First-principles data

Er6CoTe2 (Amm2) by PBEsol -> V/N 24.4 Å³ per atom